diffusion of the Al self-interstitial along the coincidence interface of Al-terminated θ-CuAl2(001) with two sheets of graphene, 3:20 surface unit cell match, twist angle 15°, graphene strain 3.5% and -0.4% / RPBE+D4 (remark: the same calculation in r2SCAN missed its lab check; an idealized interface; its dispersion energy is unsure; the defect's lowest form includes an antisite, and might come apart) / segregation energy relative to the same defect in bulk CuAl2 (negative = favourable): -0.73 eV
diffusion of the Cu vacancy along the (112)[1-10] symmetric tilt grain boundary in θ-CuAl2 / DFT (PBEsol) (remark: not checked against measurements) / segregation energy relative to the same defect in bulk CuAl2 (negative = favourable): -0.81 eV
diffusion of the Al vacancy along the coincidence interface of Al-terminated θ-CuAl2(001) with O-terminated α-quartz SiO2(0001), coincidence-site match of 3:5 surface cells, θ = 15°, SiO2 strain 3.5%, -0.4% / DFT (r2SCAN) (remark: this method missed its lab check; an idealized interface; may depend on the cell's width) / segregation energy relative to the same defect in bulk CuAl2 (negative = favourable): -1.50 eV
diffusion of the Cu vacancy along the coincidence interface of Al-terminated θ-CuAl2(001) with TiN(001), coincidence-site match of 1:4 surface cells, θ = 0°, TiN strain 0.3%, 0.3% / RPBE (remark: the same calculation in r2SCAN missed its lab check; an idealized interface) / segregation energy relative to the same defect in bulk CuAl2 (negative = favourable): 0.08 eV